{"formula": "(100) surface of Si₀.₅Ge₀.₅ in the 2×1 reconstruction with one H at each end of every dimer", "case": "etch step (*Ge)(*GeH)(*Si)SiH → the surface without it + SiH2(g) (SiH2 leaving, with its neighbour's H), at the Si that starts bonded to H at 1.49, Si at 2.36, Ge at 2.40 and Ge at 2.45 Å, whose 2.40 Å bond breaks, whose 2.36 Å bond breaks, whose 2.45 Å bond breaks, 1.22 nm² cell", "xc": "r2SCAN+rVV10", "remark": "this method missed its lab check on barriers; for the first to leave a perfect terrace; one random arrangement of the alloy; other bonds change too; the products lie above the transition state; the saddle covers only part of the step", "overall reaction barrier, taken as the greatest climb from any state to a later one on the energy profile including desorption [eV]": 5.78}
{"formula": "molybdenum interstitial in amorphous MgSiO₃", "case": "charge +1, mean over cells' lowest sites", "xc": "r2SCAN meta-GGA", "remark": "this method missed its lab check; a learned potential made the glass", "NN distance around Mo [Å]": 2.14}
{"formula": "CH₃CH₂O on the (110) surface of molybdenum precovered with 5.3 iodine atoms per nm²", "case": "1.12 nm² cell", "xc": "optB88-vdW//rev-vdW-DF2", "remark": "the same calculation in rev-vdW-DF2 missed its lab check on clean surfaces; the layer rearranges into a higher form than its reference, and a lower one may exist", "ΔEf (vs. CH₄(g), H₂O(g), H₂(g)) [eV]": 0.36, "adsorption energy penalty vs. the clean surface (positive = weaker binding) [eV]": 0.63}
{"formula": "HfZrO4", "sg": "Pc", "case": "Mg on Hf's site next to N on O's site, polar orthorhombic phase, Hf and Zr in alternate (001) planes, charge +2, spin 1/2, on the O site with 2 Hf and 1 Zr at a mean 2.11 Å, about C1 symmetry, nucleus: Hf with 6 O at 2.06 to 2.24 Å and 1 N at 2.31 Å, 2.31 Å from the atom with the most spin", "xc": "HSE06 hybrid DFT", "integrated spin magnetization in the atom's Voronoi volume [electrons]": 0.004, "d-orbital spin population in the atom's PAW sphere [electrons]": 0.004}
{"formula": "vapor-phase ligand metathesis of WO₂Cl₂ with SiH₂Cl₂ giving WH(O)₂Cl and SiHCl₃", "xc": "ωB97M-V//ωB97X-D3(BJ)", "remark": "not checked against measurements", "298 K activation enthalpy for the singlet channel measured from the separated-reactant asymptote [kJ mol⁻¹]": 104.2}
{"formula": "aluminum on the silicon site near the interface of SiO₂ on polar-face Al₀.₂₅Ga₀.₇₅N", "case": "5.7 Å into the amorphous SiO2 from interface 2, the N face, (000-1), of Al0.25Ga0.75N against SiO2, at a site bonded to 4 O", "xc": "TASK", "remark": "one site in one model; one charge is only metastable; the same calculation in HSE06 missed its lab check", "E(+1/0) − EV, with EV of Al₀.₂₅Ga₀.₇₅N [eV]": -0.65}
{"formula": "C vacancy with added 3 H near the interface of SiO2 on the polar faces of 4H-SiC", "case": "3.8 Å into the 4H-SiC from interface 1, the Si face, (0001), of 4H-SiC against SiO2", "xc": "r2SCAN meta-GGA", "remark": "one site in one model; a metastable level in HSE06; the same calculation in HSE06 missed its lab check", "+3/+2 CTL referenced to the 4H-SiC VBM [eV]": 0.55}
{"formula": "gold interstitial in amorphous Ta₄₀W₃₅Si₂₅", "case": "relaxed from the largest voids, mean over sites", "xc": "r2SCAN meta-GGA", "remark": "this method missed its lab check; a learned potential made the glass; other atoms move most in some hops; the glass settled further at some sites; single hops understate the barrier to diffusion", "lowest single-hop migration barrier [eV]": 1.18, "solution energy at the easiest hop's saddle against bulk Au [eV]": 2.42}
{"formula": "gas-phase protolysis MoCp2Cl2 + CH3OH → Mo(CH3O)CpCl2 + CpH", "xc": "r2SCAN-D4//ωB97X-D3(BJ)", "remark": "the same calculation in ωB97M-V missed its lab check on activation energies", "activation enthalpy at 298 K relative to the separated reactants on the triplet surface [kJ mol⁻¹]": 58.7}
{"formula": "reaction Ru(CH2CHCH2)2(cod)(g) + 4 chd(g) → Ru(s) + 4 cyclo[CH2CH2CH2CH2CHCH](g) + 7/3 C6H6(g)", "case": "chd: 1,3-cyclohexadiene, cod: 1,5-cyclooctadiene", "xc": "ωB97M-V with measured sublimation enthalpies", "remark": "this method missed its lab check", "enthalpy change of the reaction at 298 K [eV]": -5.58}
{"formula": "molybdenum mononitride (MoN)", "sg": "Pnma", "case": "vacancy-mediated In diffusion, on Mo's site, paired with a vacancy of Mo, axes b < c < a", "xc": "optB86b-vdW on r2SCAN geometries", "remark": "not checked against measurements; the perfect host can distort, which makes this less sure; a structure wasn't relaxed in its final electronic state; activation energies built on it missed their lab check", "Em along [010] [eV]": 3.36, "upper bound on the migration barrier within the (100) plane [eV]": 3.53, "Em (3D), upper bound [eV]": 3.73, "highest saddle-point energy for solute jumps, relative to the most stable solute–vacancy pair [eV]": 0.57}
{"formula": "cubic gallium arsenide", "case": "Ga–H defect pair (Ga_As–Hᵢ), charge -1, Cs symmetry, atom: the defect's H, with 2 Ga as neighbours", "xc": "r2SCAN meta-GGA", "remark": "the cell may be too small", "highest local vibrational mode (LVM) frequency with only this atom allowed to move [cm^-1]": 1890, "single-atom vibrational frequency along the axis of intermediate stiffness with all other atoms frozen [cm^-1]": 914, "lowest vibrational wavenumber from the single-atom partial Hessian (all other atoms frozen) [cm^-1]": 382}
{"formula": "reaction C2H2* → 2 CH* on Al/Cu-terminated η2-CuAl(001) (axes b < c < a)", "xc": "rev-vdW-DF2", "remark": "this method missed its lab check", "Ea from the adsorbed reactant [eV]": 2.09, "ETS relative to the gas-phase reactant [eV]": 0.04}
{"formula": "amorphous ternary oxide containing indium and gallium in a mole ratio of 2 to 1", "case": "H atom (neighbours Ga at 1.59 Å (which has 3 O), In at 2.16 Å (5 O); nearest O at 2.31 and 2.36 Å) at an O vacancy with one H 2.7 Å away (charge 0; as H on metal; the missing O was bonded to 2 In and 2 Ga; the metals nearest to the vacant site are In at 1.9 Å, Ga at 2.1 Å, In at 2.2 Å, Ga at 2.5 Å and Ga at 3.6 Å)", "xc": "LAK on r2SCAN geometries", "remark": "a learned potential made the glass; this form is never the stable one in HSE06", "local s spin magnetization inside the PAW sphere [electrons]": 0.019}
{"formula": "the aqueous cleavage of the Zr-O bond of Zr(OSiH3)2(OH)-OSiH3 (a cluster model of a silicate of Zr) by HF", "case": "3 further explicit waters, etchant at 1 mol/L, a path on which the metal first binds the new group", "xc": "r2SCAN-D4/SMD//B3LYP-D4", "remark": "this method missed its lab check; the change with temperature is unreliable; the metal has fewer neighbors than in many solids, so may react far more easily than its film; the metal may hold too few waters; ωB97M-V's barriers on metals are below measured ones; forms with a further bridge, which can be much lower, were left out", "log10 of the Eyring rate constant per bond (s⁻¹) at 80 °C and 1 M etchant": 5.1}
{"formula": "β-silicon nitride", "case": "Tc-for-Si substitution (Tc_Si), charge +1, spin 1, about Cs symmetry, nucleus: Si with 4 N at 1.71 to 1.75 Å, 3.13 Å from the atom with the most spin", "xc": "HSE06 hybrid DFT", "remark": "the isotropic part lacks core polarization", "A_iso(²⁹Si) [MHz]": -6.67, "anisotropic HF interaction constant b for ²⁹Si (defined by A∥ = a + 2b) [MHz]": -1.11}